DFT results

a-InGaZnO<sub>4</sub> obtained at a quenching rate of 270 K ps⁻¹, O atom (bonded to 1 In and 3 Zn; 2.56 Å from the defect) at an O vacancy (charge +2; the missing O was bonded to 1 In, 2 Ga and 1 Zn; nearest metals Ga at 2.1 Å, In at 2.2 Å, Ga at 2.3 Å, Zn at 2.4 Å and Ga at 3.6 Å) by r²SCAN (remark: not checked against measurements; a learned potential made the glass; without the cell's charged background, about 0.2 eV higher per unit of positive charge; with the core hole its sign may differ) → O 1s BE shift (initial state only) vs. mean O BE of the defect-free film 0.21 eV, ΔE<sub>B</sub>(O 1s, initial state) with respect to the same site in the defect-free cell 0.57 eV